* Ag3AsS4 (Pmn21), Si replacing As, at the defect's most favorable μ limit: r2SCAN with HSE06 band edges formation energy (charge +1, Fermi level at VBM) 1.00 eV, formation energy (charge 0, Fermi level at VBM) 0.83 eV, formation energy (charge -1, Fermi level at VBM) 0.95 eV
* Ti2La2SiO9 (C2/m), Ti vacancy, Wyckoff position 4g (0, 0.24, 0), chemical potential limit giving the lowest defect formation energy: r2SCAN with HSE06 band edges formation energy (charge -3, Fermi level at VBM) 10.67 eV, formation energy (charge -4, Fermi level at VBM) 12.32 eV